Formula, Symmetry, Case, Method, Remark, Result
gas-phase reaction Zr(iPr)Cl3 → ZrHCl3 + propene, -, -, transition-state theory on CCSD(T)//PBE0-D3(BJ), not checked against measurements; the saddle lies below the separated products, lg(k∞/s⁻¹) at T = 200 °C -0.6; lg(k∞/s⁻¹) at T = 300 °C 1.8; lg(k∞/s⁻¹) at T = 400 °C 3.5
"bare cubic TaN(100), distorted", -, "Al atom (bonded to 3 C, and to N of the surface) of intact adsorbed AlMe3, coverage 0.65 per nm²", r2SCAN ΔSCF on r2SCAN+rVV10 geometries, "not checked against measurements; the thin slab distorts; the surface is metastable, as it has a lower form; the slab is probably too thin, so it may be 0.4 eV off", "core-level Al 2p3/2 binding-energy shift (relative to Al bonded to 3 C in gaseous AlMe3, after adding the adsorbate-free surface's work function) -2.16 eV; initial-state part of the Al 2p3/2 shift (relative to Al bonded to 3 C in gaseous AlMe3, after adding the adsorbate-free surface's work function) 0.34 eV; final-state (screening) part of the Al 2p3/2 shift (relative to Al bonded to 3 C in gaseous AlMe3, after adding the adsorbate-free surface's work function) -2.50 eV"
reaction Ir(hfac)(CO)2* → Ir(CF3C(O)CC(CF3)O)(CO)2* + H* on Ir(111), -, hfac: hexafluoroacetylacetonate, rev-vdW-DF2, this method puts whole depositions too far uphill, reaction energy at infinite separation of the adsorbed species -0.10 eV
B_Nb defect 4.1 Å beneath the Si-terminated (10-12) surface of NbSi₂, -, relaxed B position: off-site, RPBE on rescaled rev-vdW-DF2 geometries, "the same calculation in rev-vdW-DF2 missed its lab check on pure metals; metastable, as the impurity lies lower away from the site", ΔE for host + BH₃(g) → host with B in place of one Nb + 3/2 H₂(g) + Nb(s) 3.99 eV
bare (100)-oriented silicon surface with asymmetric dimers in a primitive (2×2) pattern, -, "O atom (bonded to 2 H, and to Si of the surface) of intact adsorbed H2O, adsorbate coverage of 0.85 per nm²", r2SCAN ΔSCF on r2SCAN+rVV10 geometries, -, oxygen 1s ionisation energy referred to the adsorbate-free surface's vacuum level after calibration against a single measured line 540.01 eV
C on O's site with added H near the interface of amorphous SiO2 on amorphous InGaZnO4 (model 2), -, 1.7 Å into the amorphous SiO2 from interface 1, HSE, one site in one model, "net spin moment of the cell at charge 0 1 Bohr magnetons; largest Hirshfeld-projected spin on any one atom, an C atom, charge state 0 0.68 Bohr magnetons"
amorphous InGaZnO_x (In/Ga/Zn molar ratio 1/1/2), -, "In atom (bonded to 6 O at 2.12 to 2.50 Å), no defects, quench #4", r2SCAN with semicore states, "such values missed their lab check, which had only other elements; a learned potential made the glass", C_Q(¹¹⁵In) 161 MHz
"TiN (100) (bare starting surface, added fluorine coverage 2.8 nm⁻²)", -, "recoil ejection of F from the surface, outermost F atom with 1 F-Ti bond to the surface, recoil along the outward surface normal, 0.71 nm² cell, 0 K", r²SCAN, -, "F–Ti distance (bond to the surface, before recoil) 1.82 Å; pre-kick Bader charge of the kicked F -0.67 e; mean Bader charge on the bonded Ti neighbors before the kick 2.01 e"
"SiO₂(101) (α-cristobalite, single SiOH: 4.9 nm⁻²)", -, "C atom (in a molecule with no bond to the surface; bonded to 3 H and C) of intact adsorbed BuSH, adsorbate coverage of 0.61 per nm²", r2SCAN on r2SCAN+rVV10 geometries, -, "ground-state Bader charge of C -0.01 e; Bader atomic charge q(C) in the core-hole final state, hole charge counted -1.10 e; adsorbate's uptake of Bader electrons in response to core ionisation (overstates the charge transfer) 0.05"
gas-phase reaction GeH3(OEt) → GeH2(OEt) + H, -, -, a collision-limit estimate on r2SCAN-D4//PBE0-D3(BJ), not checked against measurements, log10 of the upper limit to the high-pressure-limit rate constant (s⁻¹) at 200 °C -19.7; log10 of the upper limit to the high-pressure-limit rate constant (s⁻¹) at 300 °C -13.3; log10 of the upper limit to the high-pressure-limit rate constant (s⁻¹) at 400 °C -8.8
beta-Si3N4, P63/m, "C on N's site next to a vacancy of N, charge -1, spin 1/2, on the N site with 3 Si at a mean 1.73 Å and the N site with 3 Si at a mean 1.74 Å, about Cs symmetry, nucleus: C with 3 Si at 1.78 Å, part of the defect, 2.87 Å from the atom with the most spin", HSE, -, carbon-13 contact hyperfine coupling -1.37 MHz; ¹³C anisotropic hyperfine parameter b (A∥ = a + 2b) 0.79 MHz; atomic spin population (Voronoi partitioning) 0.007 electrons; p-projected spin magnetization within the atom's PAW sphere 0.002 electrons
adsorbed cyclic CH(SiI₃)CHCHCHCH on the NiSi(111) surface exposing both Ni and Si, -, -, rev-vdW-DF2, -, "shortest C-Si distance (adsorbate C, surface Si) 1.93 Å; shortest C-Ni distance (adsorbate C, surface Ni) 2.21 Å; r_max(I–Si), adsorbate-internal bonds 2.47 Å; Si-C bond length of the adsorbed species 1.89 Å; max. C-C bond length (adsorbate) 1.55 Å"
the reaction Al(Me-amd)(CH3)* → Al(CH3)* + Me-amd* on Al/Sc-terminated Al3Sc(111), -, "Me-amd: N,N'-dimethylacetamidinate", r2SCAN+rVV10//rev-vdW-DF2, this method puts whole depositions too far uphill, reaction energy at infinite separation of the adsorbed species -0.08 eV
"freestanding (10-10)-oriented film of wurtzite AlN (P63mc, 6 cation layers thick)", -, "2×1 supercell, 2 H₂O adsorbed on each surface per 31 Å² cell", r2SCAN on r2SCAN+rVV10 geometries, not checked against measurements, total energy referenced to the bulk P63mc wurtzite crystal and isolated H₂O molecules (T = 0 K) -158.0 meV per cation
indium gallium zinc oxide (InGaZnO₄), P2/m, "substitutional Li on the Zn site (Li_Zn), ordered cation arrangement, net magnetization 1 μB (q = 0), 0 μB (q = -1)", HSE, such values missed their lab check, "ħω_eff, charge state q = 0, along the 0/-1 configuration coordinate 24 meV; Franck–Condon shift d_FC in charge state -1, from the geometry of charge state 0 1.39 eV; electron–phonon coupling strength (Huang–Rhys factor) in charge state -1, from the geometry of charge state 0 42; ħω_eff, charge state q = -1, along the 0/-1 configuration coordinate 29 meV; FWHM at 0 K of the luminescence from electron capture by a centre of charge 0 0.46 eV"
SnF₄ (001) surface, -, "ligand transfer F* + SiCl2(CH3)2 → Cl* + SiFCl(CH3)2, which hands Cl to a top Sn atom (originally bonded to 6 F), simulation cell with a 1.65 nm² cross-section parallel to the surface", r2SCAN+rVV10, this method missed its lab check on barriers; a higher saddle may lie on the way, "activation energy E_a, referenced to the adsorbed state 0.74 eV; energy of the TS referenced to the separated reactants 0.33 eV; transition-state energy relative to the adsorbed products 1.58 eV; largest cumulative energy rise from any state to a later one on the reaction and desorption pathway 0.74 eV"
P substituting for Ti at the coincidence interface of C54 TiSi2(001) with Si-terminated 3C-SiC(111), -, "one solute per 0.59 nm² of interface, 3:7 surface-cell match, rotation angle 10.7°, SiC under 1.6% and 1% in-plane strain, a shortest, c longest", RPBE, "the same calculation in r2SCAN missed its lab check; an idealized interface, with no sites tried inside the SiC; the two sides sheared, so it depends on the coverage; includes a transfer of charge that parted faces wouldn't have", "Rice-Wang change in cleavage work per impurity atom (negative when embrittling), impurity left on the SiC side of the cleaved interface -2.34 eV"
surface reaction Mo(CH₂CHCH₂)₄(ads) + H(ads) → Mo(CH₂CHCH₂)₃(ads) + CH₃CHCH₂(ads) on Mo(110), -, -, harmonic transition-state theory on optB88-vdW//rev-vdW-DF2, "the same calculation in rev-vdW-DF2 missed its lab check on barriers; a lower path, on which other bonds change too, may exist; only an estimate, as no saddle converged; further bonds break past the saddle", "common logarithm of the rate constant of the forward reaction in s⁻¹ per site, at 200 °C and unit coverages -3.0; common logarithm of the rate constant of the forward reaction in s⁻¹ per site, at 300 °C and unit coverages 0.0; common logarithm of the rate constant of the forward reaction in s⁻¹ per site, at 400 °C and unit coverages 2.2; base-10 logarithm of the per-site reverse rate constant in s⁻¹ at 300 °C and unit coverages -30.2"
monoclinic HfO₂, -, "interstitial Au atom (Auᵢ), net magnetization 1 μB (q = 0), 0 μB (q = -1)", r²SCAN, "one charge is never the lowest (negative U); one vibration describes it poorly; the host also self-traps holes; such barriers missed their lab check, and real ones can be far lower", "ΔE_b for hole capture, q = -1 (classical, from potential energy curves along the configuration coordinate) 0.79 eV; activation barrier for capture of a hole at charge -1, Marcus model 0.37 eV"
ruthenium oxide (RuO₂), P4₂/mnm, -, rev-vdW-DF2, not checked against measurements; open d shells are described poorly without a U, "ΔH_f(298 K) from Ru(s) and O₂(g, 1 bar), harmonic approximation -1.160 eV per atom"
amorphous indium-zinc oxide (5:1 In:Zn), -, "O atom (bonded to 2 In and 2 Zn; 3.27 Å from the defect) at interstitial H (charge -1; as H on metal; nearest metals In at 1.9 Å, In at 2.0 Å, In at 2.2 Å, In at 3.2 Å and Zn at 3.3 Å)", LAK on r2SCAN geometries, such values missed their lab check; a learned potential made the glass; usually not the lowest form at this charge, ¹⁷O quadrupolar coupling constant C_Q -3.98 MHz
magnesium oxide (MgO), Fm-3m, "vacancy on the Mg sublattice adjacent to substitutional N on the O site (V_Mg–N_O), most stable configuration of each charge state", r²SCAN, the supercell may bias an open shell's anisotropy; not checked against measurements, "lowest eigenvalue of the elastic dipole tensor in charge state -2, with the Fermi level at the VBM (positive for lattice expansion) 5.7 eV; second-largest principal value of the elastic dipole tensor P_ij at q = -2 with the Fermi level at the valence band edge (positive sign for expansion) 8.0 eV; largest principal value of the elastic dipole tensor in charge state -2 with the Fermi level at the VBM (positive for lattice expansion) 8.0 eV"
"elementary step cyclo[CH(O)CH₂CH₂CHCHCH]* → 1,3-CHD* + O* over Ru(10-11)", -, "chd: 1,3-cyclohexadiene", optB88-vdW//rev-vdW-DF2, the same calculation in rev-vdW-DF2 missed its lab check, activation energy from the adsorbed reactant 0.45 eV
amorphous Al₂O₃ on an amorphous InGaZnO₄ substrate, -, In atom (bonded to 4 O at 2.07 to 2.29 Å and 1 N at 2.14 Å; bonded to the added N; 1.1 Å into the amorphous InGaZnO4 from the interface) at an O vacancy with added N (charge -1; 2.5 Å into the amorphous InGaZnO4 from the interface) in a stack, PBEsol ΔSCF on HSE06 geometries, atoms' shifts narrowly missed their lab check; one small model of the interface; includes a wider rearrangement of the stack, In 3d CLS vs. mean BE inside defect-free a-InGaZnO₄ 0.01 eV; In 3d initial-state shift with respect to the average binding energy in the interior of the amorphous InGaZnO₄ without the defect 0.01 eV; core-hole screening part of the indium 3d XPS peak shift from the mean position inside the defect-free amorphous InGaZnO₄ layer 0.00 eV